Computed values

According to a collision-limit estimate on CCSD(T)//PBE0-D3(BJ), the gas-phase reaction AlH2Me → AlHMe + H (remark: not checked against measurements) has an upper limit of log10 k∞ (k∞ in s⁻¹) at 200 °C of -22.7, an upper limit of log10 k∞ (k∞ in s⁻¹) at 300 °C of -15.8 and an upper limit of log10 k∞ (k∞ in s⁻¹) at 400 °C of -11.0.
At the level of a collision-limit estimate on ωB97M(2)//PBE0-D3(BJ), the gas-phase reaction GaMe2(StBu) → GaMe2 + StBu (remark: not checked against measurements) shows an upper limit of log10 k∞ (k∞ in s⁻¹) at 400 °C of -8.0.
According to a collision-limit estimate on ωB97M(2)//PBE0-D3(BJ), the gas-phase reaction [Cu(iPr-amd)]2 → 2 Cu(iPr-amd) (iPr-amd: N,N'-diisopropylacetamidinato) (remark: not checked against measurements; the functionals disagree widely) has an upper limit of log10 k∞ (k∞ in s⁻¹) at 200 °C of -27.1, an upper limit of log10 k∞ (k∞ in s⁻¹) at 300 °C of -18.6 and an upper limit of log10 k∞ (k∞ in s⁻¹) at 400 °C of -12.7.
At the level of a collision-limit estimate on CCSD(T)//PBE0-D3(BJ), the gas-phase reaction WOCl4(AsH3) → WOCl4 + AsH3 (remark: not checked against measurements; at the collision or kT/h limit) shows an upper limit of log10 k∞ (k∞ in s⁻¹) at 200 °C of 13.0.
According to a collision-limit estimate on ωB97M-V//PBE0-D3(BJ), the gas-phase reaction TiF(OMe)3 → TiF(OMe)2 + OMe (remark: not checked against measurements; unsure, as CCSD(T) disagrees) has an upper limit of log10 k∞ (k∞ in s⁻¹) at 200 °C of -22.2, an upper limit of log10 k∞ (k∞ in s⁻¹) at 300 °C of -14.9 and an upper limit of log10 k∞ (k∞ in s⁻¹) at 400 °C of -9.8.
According to a collision-limit estimate on ωB97M-V//PBE0-D3(BJ), the gas-phase reaction BMe2(SiCl3) → BMe2 + SiCl3 (remark: not checked against measurements) has an upper limit of log10 k∞ (k∞ in s⁻¹) at 200 °C of -22.5, an upper limit of log10 k∞ (k∞ in s⁻¹) at 300 °C of -15.2 and an upper limit of log10 k∞ (k∞ in s⁻¹) at 400 °C of -10.1.
According to a collision-limit estimate on CCSD(T)//PBE0-D3(BJ), the gas-phase reaction NiCl2(NH3) → NiCl2 + NH3 (remark: not checked against measurements; the program warned about an electronic state) has an upper limit of log10 k∞ (k∞ in s⁻¹) at 200 °C of 2.8, an upper limit of log10 k∞ (k∞ in s⁻¹) at 300 °C of 5.1 and an upper limit of log10 k∞ (k∞ in s⁻¹) at 400 °C of 6.7.
According to a collision-limit estimate on ωB97M-V//PBE0-D3(BJ), the gas-phase reaction SnCp2 → SnCp + Cp (remark: not checked against measurements) has an upper limit of log10 k∞ (k∞ in s⁻¹) at 200 °C of -10.1, an upper limit of log10 k∞ (k∞ in s⁻¹) at 300 °C of -4.9 and an upper limit of log10 k∞ (k∞ in s⁻¹) at 400 °C of -1.3.
According to a collision-limit estimate on PBE0-D3(BJ), the gas-phase reaction YCl3(thf) → YCl3 + THF (thf: tetrahydrofuran) (remark: not checked against measurements) has an upper limit of log10 k∞ (k∞ in s⁻¹) at 200 °C of 1.7.
At the level of a collision-limit estimate on ωB97M-V//PBE0-D3(BJ), the gas-phase reaction [GaH2Me]2 → 2 GaH2Me (remark: not checked against measurements) shows an upper limit of log10 k∞ (k∞ in s⁻¹) at 200 °C of 8.1, an upper limit of log10 k∞ (k∞ in s⁻¹) at 300 °C of 9.9 and an upper limit of log10 k∞ (k∞ in s⁻¹) at 400 °C of 11.2.
At the level of a collision-limit estimate on CCSD(T)//PBE0-D3(BJ), the gas-phase reaction Al(allyl)3 → Al(allyl)2 + allyl (remark: not checked against measurements; the program warned about an electronic state) shows an upper limit of log10 k∞ (k∞ in s⁻¹) at 400 °C of -1.2.
According to a collision-limit estimate on PBE0-D3(BJ), the gas-phase reaction Mn(CF3)(CO)5 → Mn(CO)5 + CF3 (remark: not checked against measurements) has an upper limit of log10 k∞ (k∞ in s⁻¹) at 200 °C of -3.7, an upper limit of log10 k∞ (k∞ in s⁻¹) at 300 °C of 0.3 and an upper limit of log10 k∞ (k∞ in s⁻¹) at 400 °C of 3.1.
At the level of a collision-limit estimate on r²SCAN-D4//PBE0-D3(BJ), the gas-phase reaction RhCl(PF3)2 → RhCl(PF3) + PF3 (remark: not checked against measurements; spin-orbit coupling is treated only roughly; a ground state's spin is unsure) shows an upper limit of log10 k∞ (k∞ in s⁻¹) at 300 °C of -1.1 and an upper limit of log10 k∞ (k∞ in s⁻¹) at 400 °C of 1.9.
At the level of a collision-limit estimate on r²SCAN-D4//PBE0-D3(BJ), the gas-phase reaction Sc(SiH3)Cl2 → ScCl2 + SiH3 (remark: not checked against measurements) shows an upper limit of log10 k∞ (k∞ in s⁻¹) at 300 °C of -2.3 and an upper limit of log10 k∞ (k∞ in s⁻¹) at 400 °C of 0.6.
At the level of a collision-limit estimate on ωB97M-V//PBE0-D3(BJ), the gas-phase reaction [LiMe]2 → 2 LiMe (remark: not checked against measurements) shows an upper limit of log10 k∞ (k∞ in s⁻¹) at 200 °C of -4.0, an upper limit of log10 k∞ (k∞ in s⁻¹) at 300 °C of -0.6 and an upper limit of log10 k∞ (k∞ in s⁻¹) at 400 °C of 1.8.
According to a collision-limit estimate on PBE0-D3(BJ), the gas-phase reaction Ir(C5Me5)(CO)2 → Ir(CO)2 + C5Me5 (remark: not checked against measurements; spin-orbit coupling is treated only roughly) has an upper limit of log10 k∞ (k∞ in s⁻¹) at 200 °C of -23.2, an upper limit of log10 k∞ (k∞ in s⁻¹) at 300 °C of -15.8 and an upper limit of log10 k∞ (k∞ in s⁻¹) at 400 °C of -10.7.
At the level of a collision-limit estimate on ωB97M(2)//PBE0-D3(BJ), the gas-phase reaction Mo(CO)5(CNMe) → Mo(CO)5 + CNMe (CNMe: methyl isocyanide) (remark: not checked against measurements) shows an upper limit of log10 k∞ (k∞ in s⁻¹) at 200 °C of -2.9, an upper limit of log10 k∞ (k∞ in s⁻¹) at 300 °C of 0.7 and an upper limit of log10 k∞ (k∞ in s⁻¹) at 400 °C of 3.3.
At the level of a collision-limit estimate on CCSD(T)//PBE0-D3(BJ), the gas-phase reaction Cu(acac)(CNMe) → Cu(acac) + CNMe (CNMe: methyl isocyanide, acac: acetylacetonato) (remark: not checked against measurements) shows an upper limit of log10 k∞ (k∞ in s⁻¹) at 200 °C of -2.0, an upper limit of log10 k∞ (k∞ in s⁻¹) at 300 °C of 1.4 and an upper limit of log10 k∞ (k∞ in s⁻¹) at 400 °C of 3.7.
At the level of a collision-limit estimate on r²SCAN-D4//PBE0-D3(BJ), the gas-phase reaction [Sc(SiH3)3]2 → 2 Sc(SiH3)3 (remark: not checked against measurements) shows an upper limit of log10 k∞ (k∞ in s⁻¹) at 200 °C of -18.2, an upper limit of log10 k∞ (k∞ in s⁻¹) at 300 °C of -11.2 and an upper limit of log10 k∞ (k∞ in s⁻¹) at 400 °C of -6.4.
According to a collision-limit estimate on CCSD(T)//PBE0-D3(BJ), the gas-phase reaction Sc(OMe)3 → Sc(OMe)2 + OMe (remark: not checked against measurements) has an upper limit of log10 k∞ (k∞ in s⁻¹) at 200 °C of -35.1, an upper limit of log10 k∞ (k∞ in s⁻¹) at 300 °C of -25.7 and an upper limit of log10 k∞ (k∞ in s⁻¹) at 400 °C of -19.0.
According to a collision-limit estimate on ωB97M-V//PBE0-D3(BJ), the gas-phase reaction AlMeCl2(PMe3) → AlMeCl2 + PMe3 (remark: not checked against measurements) has an upper limit of log10 k∞ (k∞ in s⁻¹) at 200 °C of 5.2, an upper limit of log10 k∞ (k∞ in s⁻¹) at 300 °C of 7.6 and an upper limit of log10 k∞ (k∞ in s⁻¹) at 400 °C of 9.2.
At the level of a collision-limit estimate on ωB97M-V//PBE0-D3(BJ), the gas-phase reaction RhH(PF3)4 → RhH(PF3)3 + PF3 (remark: not checked against measurements) shows an upper limit of log10 k∞ (k∞ in s⁻¹) at 200 °C of 6.3, an upper limit of log10 k∞ (k∞ in s⁻¹) at 300 °C of 8.7 and an upper limit of log10 k∞ (k∞ in s⁻¹) at 400 °C of 10.4.
At the level of a collision-limit estimate on PBE0-D3(BJ), the gas-phase reaction AlCl3(py) → AlCl3 + pyridine (py: pyridine) (remark: not checked against measurements) shows an upper limit of log10 k∞ (k∞ in s⁻¹) at 200 °C of -0.7 and an upper limit of log10 k∞ (k∞ in s⁻¹) at 300 °C of 2.7.
According to a collision-limit estimate on r²SCAN-D4//PBE0-D3(BJ), the gas-phase reaction [ZnHMe]2 → 2 ZnHMe (remark: not checked against measurements) has an upper limit of log10 k∞ (k∞ in s⁻¹) at 200 °C of 11.1, an upper limit of log10 k∞ (k∞ in s⁻¹) at 300 °C of 12.1 and an upper limit of log10 k∞ (k∞ in s⁻¹) at 400 °C of 12.7.
According to a collision-limit estimate on ωB97M-V//PBE0-D3(BJ), the gas-phase reaction V(iPr)4 → V(iPr)3 + iPr (remark: not checked against measurements) has an upper limit of log10 k∞ (k∞ in s⁻¹) at 200 °C of 0.1.
At the level of a collision-limit estimate on CCSD(T)//PBE0-D3(BJ), the gas-phase reaction VCl3(SMe) → VCl3 + SMe (remark: not checked against measurements; the program warned about an electronic state) shows an upper limit of log10 k∞ (k∞ in s⁻¹) at 200 °C of -7.2, an upper limit of log10 k∞ (k∞ in s⁻¹) at 300 °C of -2.7 and an upper limit of log10 k∞ (k∞ in s⁻¹) at 400 °C of 0.4.
At the level of a collision-limit estimate on PBE0-D3(BJ), the gas-phase reaction W(SiMe3)F5 → WF5 + SiMe3 (remark: not checked against measurements) shows an upper limit of log10 k∞ (k∞ in s⁻¹) at 200 °C of -0.7 and an upper limit of log10 k∞ (k∞ in s⁻¹) at 300 °C of 2.9.
At the level of a collision-limit estimate on CCSD(T)//PBE0-D3(BJ), the gas-phase reaction Sn(allyl)2 → Sn(allyl) + allyl (remark: not checked against measurements; the program warned about an electronic state) shows an upper limit of log10 k∞ (k∞ in s⁻¹) at 200 °C of -1.1.
According to a collision-limit estimate on ωB97M(2)//PBE0-D3(BJ), the gas-phase reaction NiCl2(NCMe) → NiCl2 + MeCN (NCMe: acetonitrile) (remark: not checked against measurements) has an upper limit of log10 k∞ (k∞ in s⁻¹) at 200 °C of 6.0, an upper limit of log10 k∞ (k∞ in s⁻¹) at 300 °C of 7.7 and an upper limit of log10 k∞ (k∞ in s⁻¹) at 400 °C of 8.9.